DFT results

saddle-point configuration for an inward C hop at the Mo(100) surface, 1.3 C atoms/nm², between its most stable site on the surface and that up to 2.15 Å deep | rev-vdW-DF2 | vibrational frequency of C in the fixed host (lower of two modes across the path): 407 cm⁻¹ | vibrational frequency of C in the fixed host (higher of two modes across the path): 792 cm⁻¹
a-HfO2 with OH coverage of 6.7 nm⁻², C atom (bonded to 3 H and N; one of 6 alike) of intact adsorbed Al(NMe2)3, coverage 0.84 per nm² | HSE06 ΔSCF on r2SCAN+rVV10 geometries (remark: not checked against measurements; one small patch, and a learned potential made the glass; at best metastable, as a reacted form is lower) | core-level C 1s binding-energy shift (relative to C bonded to 3 H and N in gaseous Al(NMe2)3): -1.05 eV
shorted MIM capacitor with a wurtzite Zn0.67Mg0.33O(0001) dielectric and Ta(110) electrodes, 8 cation planes thick, ordered alloy with zigzag chains of the rarer cation, bcc Ta strained to fit the film, single domain, planes counted from the interface that the polarization points away from | r2SCAN+rVV10 (remark: not checked against measurements; an interface reacted) | out-of-plane polar cation-anion offset in cation plane 7: 0.61 Å | out-of-plane polar cation-anion offset in cation plane 8: 0.00 Å
Ni(CH2CHCH2)Cp adsorbed on Ni/Si-terminated NiSi(111) precovered with 1.7 CH2CHCH2 per nm², 1.16 nm² cell | optB88-vdW//rev-vdW-DF2 (remark: the same calculation in rev-vdW-DF2 missed its lab check on clean surfaces; it binds differently on the clean surface) | change in adsorption energy from the clean surface (positive if weaker): 0.03 eV
gas-phase ligand exchange Nb((CH3)3CN)(N(CH3)2)3 + SiH2I2 → Nb((CH3)3CN)(N(CH3)2)2I + SiH2IN(CH3)2 | PW6B95-D3(BJ)//ωB97X-D3(BJ) (remark: not checked against measurements) | reaction enthalpy at 298 K: -93.8 kJ/mol
bare Ru(0001), band of the symmetric Ru-B stretch of B bonded to three Ru (one mode per cell) at the reacting site after the step BH3 → BH2* + H*, 1.0 nm² cell | r2SCAN+rVV10 (remark: the product may have lower forms) | mean length of the stretching bonds: 2.081 Å | Cartesian force constant between the bond's two atoms (along the bond): 7.3 eV/Å²
α-Al2O3 (#167), nearest-neighbor Ca_{Al}–F_{O} pair, charge -1, spin 1/2, about C1 symmetry, nucleus: Al with 5 O at 1.83 to 2.03 Å, with the most spin | r2SCAN on HSE06 geometries (remark: this charge is never the stable one) | quadrupole coupling eQVzz/h of ²⁷Al: -9.04 MHz | net spin on the atom (in its Voronoi cell): 0.321 electrons
vacuum-separated HfO2 (001) slab containing 6 cation planes and constructed from the antipolar orthorhombic structure (space group Pbca), indexed on a 10.0 × 5.2 × 5.0 Å cell, bare, doped with 1 Al for Hf and 1 interstitial H per 52 Å² cell, dopants in the middle layers | one-shot HSE06 on r2SCAN+rVV10 orbitals and geometries (remark: not checked against measurements; the k-mesh can miss a band edge) | ionisation energy (face with the higher vacuum level): 7.84 eV | ionisation energy (face with the lower vacuum level): 6.96 eV | electron affinity (face with the higher vacuum level): 2.65 eV | electron affinity (face with the lower vacuum level): 1.77 eV | calculated band gap (counting any surface states): 5.2 eV
Si-substituted Zn2SnO4 (P4122) (6.25% Sn-site substitution, [Si] = 7.7×10²⁰ cm⁻³), periodic array of neutral dopants, at the undoped r2SCAN lattice, no spin-orbit coupling | LAK on r2SCAN geometries (remark: not checked against measurements) | shift on doping of the lowest level into which the valence band edge splits: -0.003 eV | spectral weight of the lowest level into which the valence band edge splits: 77 % | shift on doping of the second-lowest level into which the valence band edge splits: 0.093 eV | spectral weight of the second-lowest level into which the valence band edge splits: 20 %
α-cristobalite SiO2(101) slab bearing 4.9 single silanols (≡Si-OH) per square nanometer of surface, band of the rock of CH3 bonded to N (the 2nd highest in wavenumber of 3 such; 3 modes per cell) at the reacting site after the step Ge-O-H* + Hf(NMe2)4 → Ge-O-Hf(NMe2)3* + HNMe2 (earlier: GeCl4 binds at O-H and loses Cl as HCl, then H2O replaces the grafted group's Cl with OH, releasing HCl (three times)), 1.6 nm² cell | r2SCAN+rVV10 (remark: such values missed their lab check in r2SCAN+rVV10; the product may have lower forms) | harmonic wavenumber of the band's lowest mode: 1148 cm-1 | harmonic wavenumber of the band's highest mode: 1157 cm-1
initially bare Si0.5Ge0.5(100)-p(2×2) with buckled dimers after adsorption of 6.5 H per nm², removal of one surface atom as SiH(g), 1.23 nm² cell | RPBE//r2SCAN+rVV10 (remark: not checked against measurements; an upper bound; one random arrangement of the alloy) | removal energy (at the easiest site found, with any ligands taken from the surface): 5.22 eV
wurtzite BeO, Ar_{i}, with the pure elements as reservoirs | HSE06 (remark: a lower state may be missing; the guest may have taken a host atom's site; not checked against measurements) | formation energy with Fermi level at valence band top (charge +2): 6.11 eV
Ta(110) with Mn on 1/4 of the lattice sites of the first layer | PBEsol (remark: the clean slab's structure differs between functionals; the added element's arrangement is assumed) | work function: 4.6 eV
the reaction Al(CH3CH(CH2)CH3)3* → Al(CH3CH(CH2)CH3)2* + CH3CH(CH2)CH3* on Al/Sc-terminated Al3Sc(111) precovered with 2.5 (Cp) per nm², 2.03 nm² cell | harmonic transition-state theory on rev-vdW-DF2 (remark: this method missed its lab check on clean surfaces' barriers; the surface itself rearranges; may be too fast, as any rise to the separated fragments isn't counted) | log10 of the forward rate constant in s⁻¹ (200 °C): 1.0 | log10 of the forward rate constant in s⁻¹ (300 °C): 2.7 | log10 of the forward rate constant in s⁻¹ (400 °C): 4.0
cassiterite (SnO2), Cr_{Sn}, charge +2, spin 1, about C2v symmetry, nucleus: O with 1 Cr at 1.67 Å and 2 Sn at 2.24 Å, 1.67 Å from the atom with the most spin | HSE06 | net p spin on the atom (in its PAW sphere): -0.095 electrons
SiH2Cl adsorbed on the Si-terminated Mo3Si(110) surface precovered with 8.9 Si atoms/nm², 1.35 nm² cell | RPBE//rev-vdW-DF2 (remark: the same calculation in rev-vdW-DF2 missed its lab check on clean surfaces) | formation energy (against SiH4(g), HCl(g) and H2(g)): -0.81 eV | change in adsorption energy from the clean surface (positive if weaker): 0.55 eV